Computed values

Hf4Pt3Au (Pm), Hg substituting for Au, 1 in 4; r²SCAN+rVV10; substitutional energy 1.09 eV